crystal & symmetry & system & theory & remark & result & measured \\
\hline
K2Au2ZrS4 & C222 & - & DFT (PBEsol) & - & average electron effective mass 0.29 m_0 & - \\
ScZr$_{5}$Rh$_{6}$(010) & Cmmm, #65 & 20.7 Å film & HSE06 hybrid DFT & - & electron work function 3.9 eV & - \\
Ni$_{2}$Au$_{2}$In & C2/c, #15 & Pb dopant on an In site, 1 in 6 & WC & - & DOS within ~0.4 eV of E$_{F}$ 0.680 states/eV per atom & - \\
Ta$_{4}$NbFe & C2/m, #12 & - & PET-OMat-S (machine-learned potential) & - & bulk modulus B$_{0}$ 190 GPa & - \\
β-CsBiS$_{2}$ & - & neutral vacant S site (6-fold site), 32-atom cell & AM05 & - & computed largest energy gap near the Fermi level 0.945 eV; computed electronic gap between occupied and empty levels 0.945 eV & undoped CsBiS2 (β, CsSbS2 type, P21/c): band gap 1.43 eV \\
MgScZr2 & P4mm & (110) surface, 8.9 Å film & DFT (PBEsol) & - & DOS within ~0.2 eV of E$_{F}$ 1.445 states/eV per atom & - \\
Hf$_{4}$InGaN$_{2}$ & P$\bar{6}$m2, #187 & S dopant on a N site, 1 in 8 & HSE06 hybrid DFT & - & DOS within ~0.4 eV of E$_{F}$ 0.281 states/eV per atom & - \\
Bi5SbTe9 & P3m1 & neutral Sb interstitial, 45-atom cell, from the pure elements & r2SCAN+D3(BJ)-ATM+SOC & - & defect formation enthalpy ΔH$_{f}$ 1.5 eV & - \\
Pt$_{3}$S$_{2}$O$_{2}$ & P4$_{2}$32, #208 & - & r2SCAN meta-GGA & - & enthalpy of formation -0.2 eV/atom & - \\
Tl2ReCl6 & Fm-3m & (111) surface, 5.6 Å film & DFT (PBEsol) & not the ground state & net magnetization 0.3 Bohr magnetons per atom & - \\
In$_{2}$BiSbO$_{8}$ & Immm, #71 & - & DFT-LDA & - & computed E$_{gap}$ 0.0 eV & - \\
TiAu$_{2}$Al(110) & P4/mmm, #123 & 8.6 Å film & r2SCAN meta-GGA & - & net magnetization 0.3 Bohr magnetons per atom & - \\